The reaction Sn* + F* + H2O(g) → Sn(OH)* + HF(g) at a top Sn atom (originally bonded to 6 F) on (001) SnF$_{4}$ (1.65 nm² cell) was studied in rev-vdW-DF2//r2SCAN+rVV10 (remark: not checked against measurements), where its reaction energy of the ligand uptake step equals -0.12 eV.
An N atom (bonded to 2 Al at 1.80 to 1.81 Å and 1 Ga at 1.84 Å; 0.0 Å from the defect's centre; 0.9 Å into the Al0.25Ga0.75N from the interface at the N face (000-1) of Al0.25Ga0.75N) at an N dangling bond (backed by two Al and one Ga) (charge -1; 0.9 Å into the Al0.25Ga0.75N from the interface at the N face (000-1) of Al0.25Ga0.75N) in a stack of Si$_{3}$N$_{4}$/Al$_{0.25}$Ga$_{0.75}$N system (polar Al$_{0.25}$Ga$_{0.75}$N orientations) was studied in HSE06 (remark: one small model of the interface), where its nitrogen partial atomic charge (IAO scheme, ground state) equals -1.07 e.
Ga on As's site next to interstitial H in zinc-blende GaAs (space group F-43m) (net spin 0 μB at charge +1 and 1 μB at charge 0) was studied in r2SCAN (remark: the spin is unsure; such barriers missed their lab check, and real ones can be far lower), where its ΔE$_{b}$ for electron capture, q = +1 (classical, from potential energy curves along the configuration coordinate) equals 0.59 eV, its hole capture barrier E$_{b}$ (classical, CCD, initial charge state q = 0) equals 0.01 eV and its activation barrier for capture of a hole at charge 0, Marcus model equals 0.02 eV.
Within r2SCAN+rVV10, an Ag-on-Sb substitution in stibnite antimony trisulfide (space group Pnma) (on the 4c site with 6 S neighbours at a mean 2.84 Å) (remark: the spin is unsure) is found to have a number of unpaired electrons in the -1 charge state of 1 and a m$_{loc}$(Ag), q = -1, PAW-sphere projection of 0.18 μ_B.
a SnSSe (Se-Sn-S from the bottom) on SnS$_{2}$ bilayer in AbC BcA stacking (sites lettered from the bottom, anions in capitals, strained to a common lattice) was studied in r2SCAN+rVV10 (remark: not checked against measurements), where its valence-band maximum (VBM) at Γ vs. vacuum above the slab equals -6.545 eV, its share of the VBM partial charge density in layer 1 from the bottom equals 0.00 %, its share of the VBM partial charge density in layer 2 from the bottom equals 100 %, its conduction band edge at M with respect to the vacuum level above the slab equals -5.632 eV, its fraction of the CBM state localized on layer 1 from the bottom equals 74 % and its fraction of the CBM state localized on layer 2 from the bottom equals 26 %.
Within TASK on r2SCAN+rVV10 geometries, 2H-MoTe2 (P63/mmc) with C on 2.08% of the Te sites (5.4×10²⁰ cm⁻³) (bulk layered crystal, periodic array of neutral dopants, at the undoped r2SCAN+rVV10 lattice, no spin-orbit coupling) (remark: not checked against measurements) is found to have a change in VBM energy due to doping, with the host atom cores as reference of -0.093 eV, a fraction of spectral weight preserved at the valence band edge of 85 %, a C-projected weight of the valence-band edge of 1.4 %, an energy shift of the bottom of the conduction band on doping, with the cores of the host atoms lined up of 0.003 eV, an unfolded spectral weight of the conduction band minimum of 92 % and a C-projected weight of the conduction-band edge of 1.6 %.
A Ca-on-Sn substitution in rutile tin dioxide (space group P4$_{2}$/mnm) (net spin 2 μB at charge 0 and 1 μB at charge -1) was studied in r2SCAN (remark: the spin is unsure), where its ΔQ (0/-1) equals 0.89 amu^½ Å and its peak atomic displacement for the 0/-1 charge-state pair equals 0.03 angstrom.
An N atom (in a molecule with no bond to the surface; bonded to 2 C and Zr; one of 4 alike) of intact adsorbed Zr(NEtMe)4 on low-cristobalite SiO$_{2}$ (101) facet terminated by single silanols at 4.9/nm² (coverage 0.61 per nm²) was studied in HSE06 ΔSCF on r2SCAN+rVV10 geometries (remark: its lab check passed, but had no case like this; at best metastable, as a reacted form is lower), where its BE(N 1s) relative to E$_{vac}$ of the surface prior to adsorption (single-line experimental calibration) equals 402.98 eV.
Within HSE06 + one-dimensional multiphonon theory, a Sn-on-La substitution in A-lanthanum oxide (net spin 1 μB at charge -2 and 0 μB at charge -3) (remark: one charge is never the lowest (negative U); the same atoms are lower as another defect; such values missed their lab check badly, and real capture can be far faster) is found to have a direct multiphonon electron capture cross-section at 300 K, charge state -2 of 2.8e-17 cm², a direct multiphonon electron capture cross-section at 150 K, charge state -2 of 6.3e-18 cm², a direct multiphonon electron capture cross-section at 450 K, charge state -2 of 5e-17 cm², an electron capture coefficient C$_{n}$ at 300 K by direct multiphonon capture, initial charge state -2 of 3.2e-10 cm³/s and a thermal activation energy of σ$_{n}$ near 300 K, electron capture at q = -2 of 0.04 eV.
Within TASK, an As vacancy near the interface of Al$_{2}$O$_{3}$ on cation-terminated In$_{0.5}$Ga$_{0.5}$As(001) (7.9 Å into the In0.5Ga0.5As from interface 1, the upper cation-terminated (001) face of In0.5Ga0.5As against Al2O3, at a site bonded to 2 Ga + 2 In) (remark: one site in one model; not converged with the cell's size; the same calculation in HSE06 missed its lab check) is found to have a defect transition level (+1/-1) above E$_{V}$ of In$_{0.5}$Ga$_{0.5}$As of 0.63 eV.
Within PBEsol, o-ZrO$_{2}$ (Pca2_1) anion-doped with S on 1.56% of the anion sublattice (stress-free, Zr32O63S cell) is found to have a ⟨ε^S⟩, static relative permittivity of 26.7, a κ along the long axis a (static, fixed strain) of 23.3, a static relative permittivity ε$_{r}$ along the b axis at constant strain of 29.4 and a κ along the polar axis c (static, fixed strain) of 27.5.
Within HSEsol, a Mg-on-Ga substitution neighboring a Sn-on-Ga substitution in β-gallium oxide (space group C2/m) (in its lowest form at each charge) (remark: not checked against measurements) is found to have a relaxation volume in charge state +1 with the Fermi level at the valence band maximum of 9.7 Å³ and a relaxation volume for q = +1, E$_{F}$ at the CBM of 16.8 Å³.
The band of the bend of CH bonded to two C and Ru (mixed with the skeletal bend at Ru bonded to 10 C; skeletal bend at CH bonded to two C and two Ru; the 6th highest in wavenumber of 6 such; one mode per cell) at the reacting site after the step RuCp2 → C10H9Ru* + H* (RuCp2 dissociates at a C-H bond of a ring) on Ru(0001) with no preadsorbed species (1.0 nm² cell) was studied in rev-vdW-DF2 (remark: such values missed their lab check in r2SCAN+rVV10; the product may have lower forms), where its harmonic wavenumber equals 777 cm⁻¹.
a pair of In$_{2}$S$_{3}$ monolayers isostructural with α-In$_{2}$Se$_{3}$ and stacked as AbBcA (lower, fourfold side down) and BaCcB (upper, fourfold side up) (at -4% biaxial strain, sites lettered from the bottom, anions in capitals) was studied in optB86b-vdW (remark: not checked against measurements; a layer's own planes slip at some shifts, so it may keep its form only by symmetry), where its vdW gap d$_{vdW}$ (atomic plane to atomic plane) equals 2.975 angstrom, its change in electrostatic potential from the bottom vacuum to the top vacuum equals 11.1 mV, its rigid-layer shear mode frequency equals 13.8 cm⁻¹, its interlayer breathing mode of rigid layers equals 25.2 cm⁻¹ and its change in average atomic-site electrostatic potential from the bottom layer to the top layer equals 11.1 mV.
The band of the bend of OH bonded to two Al (the 4th highest in wavenumber of 4 such; one mode per cell) at the reacting site after the step O-H* + HfCl4 → O-HfCl3* + HCl on a-Al$_{2}$O$_{3}$ with 7.2 surface OH sites per nm² (1.1 nm² cell) was studied in rev-vdW-DF2 (remark: such values missed their lab check in r2SCAN+rVV10; one small patch, and a learned potential made the glass; other bonds also changed, which the equation doesn't show; the product may have lower forms), where its harmonic wavenumber equals 726 cm⁻¹.
Within r2SCAN with a full core hole, an O atom (neighbours Ga at 1.90 Å (which has 5 O), In at 2.01 Å (4 O), In at 2.03 Å (5 O); 2.67 Å from the defect) at an O vacancy (charge 0; the missing O was bonded to 4 In; nearest metals In at 1.9 Å, In at 2.3 Å, In at 2.6 Å, In at 2.6 Å and In at 2.8 Å) in a-In–Ga–Zn–O with cation ratio In:Ga:Zn = 3:1:1 (remark: such values missed their lab check; a learned potential made the glass; it may ionize in a larger cell) is found to have an O K-edge absorption onset shift relative to the same atom without the defect of -0.36 eV and an O K-edge XAS spectral centroid relative to that of the same atom in the absence of the defect of -0.02 eV.
An In atom (bonded to 5 O; 3.56 Å from the defect) at interstitial H (charge -1; as H on metal; nearest metals Zn at 1.7 Å, In at 1.9 Å, Zn at 2.9 Å, Zn at 3.3 Å and Zn at 3.4 Å) in a-In-Zn-O (cation ratio In:Zn = 1:1) was studied in LAK on r2SCAN geometries (remark: such values missed their lab check, which had only other elements; a learned potential made the glass; usually not the lowest form at this charge; includes a lasting rearrangement of the glass), where its nuclear quadrupole interaction constant C_Q(¹¹⁵In) equals -167 MHz.
an extra B atom in amorphous W64B20N16 (relaxed from the largest voids, mean over sites) was studied in PBEsol on r2SCAN geometries (remark: the same calculation in r2SCAN missed its lab check; a learned potential made the glass; the glass settled further at some sites; single hops understate the barrier to diffusion), where its smallest single-jump activation barrier equals 1.27 eV and its E$_{sol}$ at the TS of the minimum-barrier hop (vs. bulk B) equals 0.87 eV.
Within PBEsol at r2SCAN's lattice, a N-on-O substitution neighboring a N-on-O substitution in monoclinic zirconia (charge +2, at a 3-fold site of O, C1 symmetry) (remark: the ground state's spin is unsure) is found to have a N–N bond length at the defect of 1.258 angstrom.
An As atom (bonded to 3 H, and to In of the surface) of intact adsorbed AsH3 on clean InP(110) (coverage 0.68 per nm²) was studied in PBEsol ΔSCF on r2SCAN+rVV10 geometries (remark: not checked against measurements), where its As 3d5/2 binding energy shift relative to As bonded to 3 H in gas-phase AsH$_{3}$ equals -0.89 eV.
the gas-phase ion-pair formation e⁻ + InCl(NMe2)2 → InCl(NMe2)⁻ + NMe2⁺ (rearranged) + e⁻ was studied in ωB97M-V//ωB97X-D3(BJ) (remark: not checked against measurements), where its E$_{th}$ (thermochemical, 0 K) equals 5.43 eV.
Within r2SCAN, the recoil ejection of TiF from the surface of pristine TiN(100) after an uptake of 11.2 F atoms nm⁻² (kick along the outward normal to the group TiF as a whole, which has 5 Ti-N bonds to the surface and whose Ti lies 1.76 Å below the highest atom, 0.71 nm² cell at 0 K) (remark: not checked against measurements) is found to have a frozen-geometry removal energy E$_{rem}$ of neutral TiF of 8.33 eV.
Pd/Nb(110), single adatom at a close-packed step was studied in transition-state theory on PBEsol (remark: the same calculation in r2SCAN+rVV10 missed its lab check on barriers), where its per-path rate constant for adatom hopping on the terrace at 25 °C equals 29000 s⁻¹, its per-path rate constant for adatom hopping on the terrace at 100 °C equals 1e+06 s⁻¹, its per-path rate constant for adatom hopping on the terrace at 250 °C equals 6e+07 s⁻¹ and its per-path rate constant for adatom hopping on the terrace at 400 °C equals 5.7e+08 s⁻¹.
Within r2SCAN+rVV10, GaMe3 adsorbed on bare Ge(111), with adatoms and rest atoms (2×2) (coverage 0.60 per nm², intact) (remark: at best metastable, as a reacted form is lower in r2SCAN+rVV10) is found to have a d$_{min}$(Ga_ads-Ge_surf) of 2.64 angstrom and a largest-magnitude change in Ga-C bond length on adsorption (signed) of 0.030 angstrom.